Formula  Symmetry  Theory  Tc within anisotropic Migdal-Eliashberg theory at the r2SCAN level [K]
SnAu₄Ag₅  P1̄, triclinic  anisotropic Eliashberg theory in r2SCAN  0.0